Computed values

When the product complex for the gas-phase ligand-exchange reaction NbBr5 + AlH(CH3)2 → NbHBr4 + Al(CH3)2Br (singlet) is calculated with PW6B95-D3(BJ)//ωB97X-D3(BJ) (remark: not checked against measurements), the H − H(separated reactants) at 298 K is -144.2 kJ mol⁻¹.
When an O atom (bonded to 3 In and 1 Zn; 3.07 Å from the defect) at interstitial H (charge -1; as H on metal; nearest metals In at 1.7 Å, In at 1.9 Å, In at 2.7 Å, In at 2.8 Å and In at 3.4 Å) in amorphous In-Zn oxide (In:Zn = 1:1) is calculated with DFT (r2SCAN) (remark: such values missed their lab check; a learned potential made the glass; usually not the lowest form at this charge; the sign means little, as η is near 1), the electric quadrupole coupling constant C_Q of the O-17 nucleus is -3.04 MHz and the quadrupole asymmetry parameter η is 1.
We ran transition-state theory on rev-vdW-DF2//r2SCAN+rVV10 on the reaction [C4H9O3P]H* + MoO2Cl2 → [C4H9O3P]MoO2Cl* + HCl at a full inhibitor layer of butylphosphonic acid (bound by BuPO3H2 + H* → PC4H10O3* + H2; 5.1 per nm²) on H/Si(100)-(2×1) at one H per dimer atom (1.18 nm² cell, gas at 10 Pa) (remark: not checked against measurements; from a constrained structure, not a true saddle; the products lie above the transition state; with estimated vibrations) and found that its Arrhenius activation energy referenced to the adsorbed state at 400 °C is 1.53 eV, its log10 of the forward rate constant from the adsorbed state (s⁻¹) at 400 °C is 0.8 and its log10 γ (γ = reaction probability per collision) at 400 °C is -14.8.
We ran PBEsol on r2SCAN+rVV10 geometries on an M-phase (P21/c) HfO2 (-101) film with 8 layers of metal ions and vacuum on both sides (bare) (remark: not checked against measurements) and found that its specific surface energy (mean of both faces) is 1.50 J m⁻², its ΔE vs. bulk monoclinic (P21/c) is 404.7 meV per cation and its absolute difference in E_vac between the top and bottom surfaces is 0.01 eV.
When an O atom (neighbours Ga at 1.85 Å (which has 4 O), Zn at 1.89 Å (4 O), Zn at 1.93 Å (3 O); 3.22 Å from the defect) at an O vacancy holding one H (charge 0; as H on metal; the missing O was bonded to 1 Ga and 3 Zn; nearest metals Ga at 1.8 Å, Zn at 2.1 Å, Zn at 2.2 Å, Zn at 3.0 Å and Ga at 3.3 Å) in amorphous Ga-Zn oxide (Ga:Zn = 1:2) is calculated with HSE06 on r2SCAN geometries (remark: not checked against measurements; a learned potential made the glass; this form is never the stable one in HSE06), the oxygen-17 isotropic hyperfine coupling (HFC) is -58.4 MHz, the smallest-magnitude principal value of the ¹⁷O hyperfine tensor is -49.3 MHz, the ¹⁷O HFC tensor principal value of intermediate magnitude is -49.4 MHz and the largest-magnitude principal value of the ¹⁷O hyperfine tensor is -76.5 MHz.
We ran B2GP-PLYP-D3(BJ)//ωB97X-D3(BJ) on the gas-phase dissociative ionization e⁻ + RuO → Ru + O⁺ + 2 e⁻ (remark: not checked against measurements; an atom's spin-orbit lowering may be too small) and found that its 0 K thermochemical limit for the reaction is 18.60 eV.
We ran PBEsol at r2SCAN's lattice on Mg at the Zn position next to Si at the Ga position in monoclinic ZnGaInO4 [P2/m] (Ga and Zn ordered in rows, charge +1, C1 symmetry) and found that its ⟨d(Si–O)⟩ over 4 O neighbors of the defect Si is 1.681 angstrom.
When the gas-phase reaction Sc(tBu)3 → Sc(tBu)2 + tBu is calculated with PBE0-D3(BJ) (remark: not checked against measurements), the bond-breaking enthalpy at 298 K is 243.2 kJ mol⁻¹ and the ΔS of reaction at T = 298 K and p = 1 bar is 209 J/(mol K).
We ran hybrid DFT (HSE06) on B on C's site in 3C-SiC [F-43m] (3C polytype, charge +1, spin 1, about C3v symmetry, nucleus: Si with 3 C at 1.86 to 1.88 Å and 1 B at 2.02 Å, 2.02 Å from the atom with the most spin, mean of 3 alike) (remark: the ground state is unsure; the isotropic part lacks core polarization) and found that its smallest-magnitude principal value of the ²⁹Si hyperfine tensor is 14.3 MHz, its ²⁹Si hyperfine parameter A2 (principal values ordered by magnitude) is 14.8 MHz and its ²⁹Si HF tensor principal value Aii (largest in magnitude) is -15.7 MHz.
When ZrO2 in the polar orthorhombic Pca2_1 structure with La replacing 12.5% and Ti replacing 6.25% of the cations, charge-balanced by vacancies on 3.12% of the O sites (stress-free, one quasi-random Zr26La4Ti2O62 cell, single domain, axis 1 the long one and 3 along the polarization as counted from fluorite) is calculated with r2SCAN+rVV10 (remark: the polar phase is strongly distorted), the C33 at fixed internal atomic coordinates is 416 GPa.
We ran DFT (r2SCAN) on Al substituting for Si at the (011) twin boundary in MnP-type NiSi (1.51 solute atoms per nm²) (remark: not checked against measurements; the solute's site lies off the boundary plane) and found that its ΔE_seg, most stable site, referenced to the like site in bulk NiSi (negative for binding) is 0.07 eV.
When gaseous Mo(PF3) (name: (trifluorophosphine)molybdenum) is calculated with binary-encounter-Bethe (BEB) theory on Hartree-Fock orbitals with an ωB97M-V threshold (remark: not checked against measurements; Hartree-Fock's electronic state may differ from DFT's; a ground state's spin is unsure), the Maxwellian electron-impact ionization rate coefficient at Te = 2 eV is 9.3e-16 m³/s, the Maxwellian electron-impact ionization rate coefficient at Te = 3 eV is 4.6e-15 m³/s, the Maxwellian electron-impact ionization rate coefficient at Te = 5 eV is 2.1e-14 m³/s and the Maxwellian electron-impact ionization rate coefficient at Te = 10 eV is 8.5e-14 m³/s.
When the aqueous-phase oxidation of Al(OH)2(H2O)-SbH2 (a model cluster for AlSb) with H2O2 at the Al-Sb bond (3 further explicit waters, etchant at 1 mol/L, multistep oxidation) is calculated with PBE0-D3(BJ)/SMD//B3LYP-D4 (remark: this method missed its lab check; the change with temperature is unreliable; the metal has fewer neighbors than in many solids, so may react far more easily than its film; the metal may hold too few waters; ωB97M-V's barriers on metals are below measured ones), the per-bond log10 TST rate (rate in s⁻¹) for 1 M etchant at T = 80 °C is 5.9.
We ran ωB97M-V//ωB97X-D3(BJ) on the gas-phase dissociative ionization e⁻ + ZnEt2(NCMe) → ZnEt(NCMe) + C2H5⁺ + 2 e⁻ (NCMe: acetonitrile) (remark: not checked against measurements) and found that its 0 K thermochemical limit for the reaction is 10.92 eV.
We ran HSE06-D3//r2SCAN+rVV10 on ZrCl4 on am-SiO2 with a surface Si-CH3 concentration of 4.1×10¹⁴ cm⁻² (coverage 0.69 per nm², intact) (remark: not checked against measurements; one small patch, and a learned potential made the glass; at best metastable, as a reacted form is lower in r2SCAN+rVV10) and found that its electronic adsorption energy ΔE_ads, exothermic negative is -1.07 eV.
We ran DD-PBE0 on HSE06 geometries on an interstitial N atom in monoclinic ZrO2 (charge 0, spin 1/2, about C1 symmetry, nucleus: Zr with 7 O at 2.08 to 2.32 Å and 1 N at 2.22 Å, 2.22 Å from the atom with the most spin) (remark: this charge is never the stable one; the isotropic part is numerically unsure by about 3 MHz; the isotropic part lacks core polarization) and found that its isotropic ⁹¹Zr HFCC is 6.29 MHz.